Simulation summary

BaAg2Ge2 (barium silver germanide) (#139) by PBEsol -> resistivity ρ at 300 K 14.9 uOhm cm
intermetallic NbPt3 (#194), in the NbIr3 lattice by PBEsol -> resistivity ρ at 300 K 43.1 uOhm cm
ScNi2P2 (I4/mmm) by PBEsol -> resistivity ρ at 300 K 16.2 uOhm cm
intermetallic Sr2Zn3Al5 (#115) by r²SCAN -> resistivity ρ at 300 K 18.4 uOhm cm
intermetallic TiRu2Al3 (#123) by PBEsol -> resistivity ρ at 300 K 20.9 uOhm cm
intermetallic W3Ti (#25), in the W3Mo lattice by PBEsol -> resistivity ρ at 300 K 57.2 uOhm cm
intermetallic Au5Ag (#189) by r²SCAN -> resistivity ρ at 300 K 3.8 uOhm cm
intermetallic Ti3LiAl2 (#65), in the Ti3ZnAl2 lattice by PBEsol -> resistivity ρ at 300 K 28.9 uOhm cm